Simulation summary

Au5K (P6/mmm, No. 191), r2SCAN structure by LAK + Boltzmann transport with a constant mean free path (remark: not checked against measurements) => transverse Lorentz-force magnetoresistance Δρ/ρ (mean over three axes, B × MFP = 100 T nm) 2.3 %, transverse Lorentz-force magnetoresistance Δρ/ρ (mean over three axes, B × MFP = 1000 T nm) 49 %, longitudinal orbital magnetoresistance Δρ/ρ at Bℓ = 100 T nm, averaged over three axes 1.1 %, longitudinal orbital magnetoresistance Δρ/ρ at Bℓ = 1000 T nm, averaged over three axes 19 %
IrYSi (Pnma, No. 62), r2SCAN structure, axes b < a < c by HSE06 + Boltzmann transport with a constant mean free path (remark: not checked against measurements) => transverse Lorentz-force magnetoresistance Δρ/ρ (mean over three axes, B × MFP = 100 T nm) 0.62 %, transverse Lorentz-force magnetoresistance Δρ/ρ (mean over three axes, B × MFP = 1000 T nm) 34 %, longitudinal orbital magnetoresistance Δρ/ρ at Bℓ = 100 T nm, averaged over three axes 0.24 %, longitudinal orbital magnetoresistance Δρ/ρ at Bℓ = 1000 T nm, averaged over three axes 8.5 %
fcc lanthanum, r2SCAN structure by HSE06 + Boltzmann transport with a constant mean free path (remark: not checked against measurements; the structure isn't fully relaxed; the lattice has imaginary phonons at 295 K in one or more functionals) => transverse Lorentz-force magnetoresistance Δρ/ρ (mean over three axes, B × MFP = 100 T nm) 1.1 %, transverse Lorentz-force magnetoresistance Δρ/ρ (mean over three axes, B × MFP = 1000 T nm) 34 %, longitudinal orbital magnetoresistance Δρ/ρ at Bℓ = 100 T nm, averaged over three axes 0.72 %, longitudinal orbital magnetoresistance Δρ/ρ at Bℓ = 1000 T nm, averaged over three axes 17 %
rubidium hexabromoantimonate(IV) (Fm-3m, No. 225), r2SCAN structure by LAK + Boltzmann transport with a constant mean free path (remark: not checked against measurements; without dispersion, so weakly bound layers or chains may lie too far apart) => transverse Lorentz-force magnetoresistance Δρ/ρ (mean over three axes, B × MFP = 100 T nm) 0.23 %, transverse Lorentz-force magnetoresistance Δρ/ρ (mean over three axes, B × MFP = 1000 T nm) 15 %, longitudinal orbital magnetoresistance Δρ/ρ at Bℓ = 100 T nm, averaged over three axes 0.41 %, longitudinal orbital magnetoresistance Δρ/ρ at Bℓ = 1000 T nm, averaged over three axes 19 %
Ga2BaH2 (P-3m1, No. 164), r2SCAN structure by HSE06 + Boltzmann transport with a constant mean free path (remark: not checked against measurements; its Fermi surface is small, so slight doping could change this greatly) => transverse Lorentz-force magnetoresistance Δρ/ρ (mean over three axes, B × MFP = 100 T nm) 4.5 %, transverse Lorentz-force magnetoresistance Δρ/ρ (mean over three axes, B × MFP = 1000 T nm) 230 %, longitudinal orbital magnetoresistance Δρ/ρ at Bℓ = 100 T nm, averaged over three axes 1.1 %, longitudinal orbital magnetoresistance Δρ/ρ at Bℓ = 1000 T nm, averaged over three axes 23 %
Zr5Sb3S (P6_3/mcm, No. 193), r2SCAN structure by PBEsol + Boltzmann transport with a constant mean free path (remark: not checked against measurements) => transverse Lorentz-force magnetoresistance Δρ/ρ (mean over three axes, B × MFP = 100 T nm) 4.3 %, transverse Lorentz-force magnetoresistance Δρ/ρ (mean over three axes, B × MFP = 1000 T nm) 86 %, longitudinal orbital magnetoresistance Δρ/ρ at Bℓ = 100 T nm, averaged over three axes 2.2 %, longitudinal orbital magnetoresistance Δρ/ρ at Bℓ = 1000 T nm, averaged over three axes 26 %
Pd2LuSi2 (I4/mmm, No. 139), r2SCAN structure by r2SCAN + Boltzmann transport with a constant mean free path (remark: not checked against measurements) => transverse Lorentz-force magnetoresistance Δρ/ρ (mean over three axes, B × MFP = 100 T nm) 0.77 %, transverse Lorentz-force magnetoresistance Δρ/ρ (mean over three axes, B × MFP = 1000 T nm) 26 %, longitudinal orbital magnetoresistance Δρ/ρ at Bℓ = 100 T nm, averaged over three axes 0.34 %, longitudinal orbital magnetoresistance Δρ/ρ at Bℓ = 1000 T nm, averaged over three axes 13 %
PbMgLi2 (Fm-3m, No. 225), r2SCAN structure by r2SCAN with spin–orbit coupling + Boltzmann transport with a constant mean free path (remark: not checked against measurements) => transverse Lorentz-force magnetoresistance Δρ/ρ (mean over three axes, B × MFP = 100 T nm) 0.88 %, transverse Lorentz-force magnetoresistance Δρ/ρ (mean over three axes, B × MFP = 1000 T nm) 34 %, longitudinal orbital magnetoresistance Δρ/ρ at Bℓ = 100 T nm, averaged over three axes 0.30 %, longitudinal orbital magnetoresistance Δρ/ρ at Bℓ = 1000 T nm, averaged over three axes 7.9 %
NiNbAs2 (Pnma, No. 62), r2SCAN structure, axes b < a < c by r2SCAN + Boltzmann transport with a constant mean free path (remark: not checked against measurements) => transverse Lorentz-force magnetoresistance Δρ/ρ (mean over three axes, B × MFP = 100 T nm) 2.1 %, transverse Lorentz-force magnetoresistance Δρ/ρ (mean over three axes, B × MFP = 1000 T nm) 53 %, longitudinal orbital magnetoresistance Δρ/ρ at Bℓ = 100 T nm, averaged over three axes 1.1 %, longitudinal orbital magnetoresistance Δρ/ρ at Bℓ = 1000 T nm, averaged over three axes 25 %
rutile tantalum dioxide (P4_2/mnm, No. 136), r2SCAN structure by HSE06 + Boltzmann transport with a constant mean free path (remark: not checked against measurements; the lattice has imaginary phonons at 295 K in one or more functionals) => transverse Lorentz-force magnetoresistance Δρ/ρ (mean over three axes, B × MFP = 100 T nm) 0.20 %, transverse Lorentz-force magnetoresistance Δρ/ρ (mean over three axes, B × MFP = 1000 T nm) 12 %, longitudinal orbital magnetoresistance Δρ/ρ at Bℓ = 100 T nm, averaged over three axes 0.079 %, longitudinal orbital magnetoresistance Δρ/ρ at Bℓ = 1000 T nm, averaged over three axes 3.4 %
Ni12CaB6 (R-3m, No. 166), r2SCAN structure by PBEsol + Boltzmann transport with a constant mean free path (remark: not checked against measurements) => transverse Lorentz-force magnetoresistance Δρ/ρ (mean over three axes, B × MFP = 100 T nm) 2.3 %, transverse Lorentz-force magnetoresistance Δρ/ρ (mean over three axes, B × MFP = 1000 T nm) 47 %, longitudinal orbital magnetoresistance Δρ/ρ at Bℓ = 100 T nm, averaged over three axes 1.1 %, longitudinal orbital magnetoresistance Δρ/ρ at Bℓ = 1000 T nm, averaged over three axes 23 %
Rh3LaSi2 (P6/mmm, No. 191), r2SCAN structure by PBEsol + Boltzmann transport with a constant mean free path (remark: not checked against measurements) => transverse Lorentz-force magnetoresistance Δρ/ρ (mean over three axes, B × MFP = 100 T nm) 1.6 %, transverse Lorentz-force magnetoresistance Δρ/ρ (mean over three axes, B × MFP = 1000 T nm) 28 %, longitudinal orbital magnetoresistance Δρ/ρ at Bℓ = 100 T nm, averaged over three axes 0.73 %, longitudinal orbital magnetoresistance Δρ/ρ at Bℓ = 1000 T nm, averaged over three axes 12 %
C15 Ir2Lu, r2SCAN structure by LAK + Boltzmann transport with a constant mean free path (remark: not checked against measurements) => transverse Lorentz-force magnetoresistance Δρ/ρ (mean over three axes, B × MFP = 100 T nm) 4.9 %, transverse Lorentz-force magnetoresistance Δρ/ρ (mean over three axes, B × MFP = 1000 T nm) 89 %, longitudinal orbital magnetoresistance Δρ/ρ at Bℓ = 100 T nm, averaged over three axes 1.4 %, longitudinal orbital magnetoresistance Δρ/ρ at Bℓ = 1000 T nm, averaged over three axes 20 %
ScAu2 (I4/mmm), r2SCAN structure by LAK + Boltzmann transport with a constant mean free path (remark: not checked against measurements) => transverse Lorentz-force magnetoresistance Δρ/ρ (mean over three axes, B × MFP = 100 T nm) 0.39 %, transverse Lorentz-force magnetoresistance Δρ/ρ (mean over three axes, B × MFP = 1000 T nm) 18 %, longitudinal orbital magnetoresistance Δρ/ρ at Bℓ = 100 T nm, averaged over three axes 0.22 %, longitudinal orbital magnetoresistance Δρ/ρ at Bℓ = 1000 T nm, averaged over three axes 9.4 %
SnAuMgLi (F-43m, No. 216), r2SCAN structure by r2SCAN + Boltzmann transport with a constant mean free path (remark: not checked against measurements; the lattice has imaginary phonons at 295 K in one or more functionals) => transverse Lorentz-force magnetoresistance Δρ/ρ (mean over three axes, B × MFP = 100 T nm) 2.3 %, transverse Lorentz-force magnetoresistance Δρ/ρ (mean over three axes, B × MFP = 1000 T nm) 73 %, longitudinal orbital magnetoresistance Δρ/ρ at Bℓ = 100 T nm, averaged over three axes 2.1 %, longitudinal orbital magnetoresistance Δρ/ρ at Bℓ = 1000 T nm, averaged over three axes 29 %
CsCl-type AgLa, r2SCAN structure by PBEsol + Boltzmann transport with a constant mean free path (remark: not checked against measurements; the lattice has imaginary phonons at 295 K in one or more functionals) => transverse Lorentz-force magnetoresistance Δρ/ρ (mean over three axes, B × MFP = 100 T nm) 0.45 %, transverse Lorentz-force magnetoresistance Δρ/ρ (mean over three axes, B × MFP = 1000 T nm) 23 %, longitudinal orbital magnetoresistance Δρ/ρ at Bℓ = 100 T nm, averaged over three axes 0.13 %, longitudinal orbital magnetoresistance Δρ/ρ at Bℓ = 1000 T nm, averaged over three axes 3.6 %